formula & measured & method & calculated band gap Eg [eV] \\
\hline
zinc-blende ZnS & band gap 3.6 eV (sphalerite) & GW (G0W0 from PBE) & 3.4 \\